Calculated properties

Crystal, System, Method, Remark, Result
bare Mo(110), "C atom (in CH3; bonded to 3 H, and to 3 Mo of the surface) of the adsorbed product of the step OMe* → O* + CH3* (earlier: OMe is adsorbed alone), coverage 0.89 per nm²", r2SCAN ΔSCF on r2SCAN+rVV10 geometries, the product may have lower forms, Fermi-referenced C 1s XPS binding energy calibrated to a single measured peak 284.12 eV
"HfO2 (amorphous, 6.7 surface OH per nm²)", "C atom (bonded to 2 H, C and I) of intact adsorbed EtI, surface coverage 0.84 nm⁻²", PBEsol ΔSCF on r2SCAN+rVV10 geometries, "its lab check passed, but had no case like this; one small patch, and a learned potential made the glass", "C 1s core-level binding energy (CLBE, from the surface's pre-adsorption vacuum level, aligned to one measured peak) 290.24 eV"
"Si3N4(0001) (β phase, NH2: 6.0 nm⁻², NH: 6.0 nm⁻²)", "C atom (in C8H8O2Ru; bonded to O and Ru; one of 2 alike) of the adsorbed product of the step Ru(chd)(CO)3 → Ru(chd)(CO)2* + CO (chd = 1,3-cyclohexadiene), surface coverage 0.67 nm⁻²", PBEsol ΔSCF on r2SCAN+rVV10 geometries, "its lab check passed, but had no case like this; the product may have lower forms", "C 1s core-level binding energy (CLBE, from the surface's pre-adsorption vacuum level, aligned to one measured peak) 290.55 eV"
uncovered (0001) face of ruthenium, "C atom (in CH3; bonded to 3 H, and to 3 Ru of the surface) of reacted SiMe3(OEt) (split into C4H11OSi (on Ru) and CH3 (on Ru)), surface coverage 0.99 nm⁻²", RPBE ΔSCF on r2SCAN+rVV10 geometries, "its lab check passed, but had no case like this; other products may be lower", Fermi-referenced C 1s XPS binding energy calibrated to a single measured peak 284.14 eV
amorphous SiO2 with 4.1 OH per nm², "C atom (in C2H6Al; bonded to 3 H and Al; one of 2 alike) of reacted AlHMe2 (split into C2H6Al (on O) and H (on Si)), coverage 0.69 per nm²", r2SCAN ΔSCF on r2SCAN+rVV10 geometries, "its lab check passed, but had no case like this; one small patch, and a learned potential made the glass; the surface is metastable, as it has a lower form; other products may be lower", "C 1s core-level binding energy (CLBE, from the surface's pre-adsorption vacuum level, aligned to one measured peak) 288.79 eV"
pristine p(2×2)-reconstructed Si(100) with buckled dimers, "C atom (in CH3; bonded to 3 H, and to Si of the surface) of reacted Pt(MeCp)Me3 (split into C8H13Pt (on Si) and CH3 (on Si)), surface coverage 0.85 nm⁻²", PBEsol ΔSCF on r2SCAN+rVV10 geometries, "its lab check passed, but had no case like this; other products may be lower", "C 1s core-level binding energy (CLBE, from the surface's pre-adsorption vacuum level, aligned to one measured peak) 289.06 eV"
"gaseous 1,3-dimethylimidazol-2-ylidene (IMe)", "C atom (bonded to 3 H and N; one of 2 alike), isolated gas-phase molecule", HSE06 ΔSCF on r2SCAN+rVV10 geometries, -, "C 1s binding energy (referenced to the vacuum level, calibrated to one measured line) 291.77 eV; carbon 1s core-electron binding energy shift (ΔCEBE) from C bonded to 4 H in gaseous CH4 0.93 eV"
"Al2O3 (amorphous, 7.2 surface OH per nm²)", "C atom (in C2H6Al; bonded to 3 H and Al; one of 2 alike) of reacted AlMe3 (split into C2H6Al (on O) and CH3 (on Al)), surface coverage 0.90 nm⁻²", PBEsol ΔSCF on r2SCAN+rVV10 geometries, "its lab check passed, but had no case like this; one small patch, and a learned potential made the glass; the surface is metastable, as it has a lower form; other products may be lower", "C 1s core-level binding energy (CLBE, from the surface's pre-adsorption vacuum level, aligned to one measured peak) 288.10 eV"
"O-covered Ir(111) (0.25 ML, fcc sites, 2×2)", "C atom (bonded to H and 2 C, and to O of the surface) of intact adsorbed benzene, surface coverage 0.98 nm⁻²", PBEsol ΔSCF on r2SCAN+rVV10 geometries, "its lab check passed, but had no case like this; a bond of the surface opens", Fermi-referenced C 1s XPS binding energy calibrated to a single measured peak 285.47 eV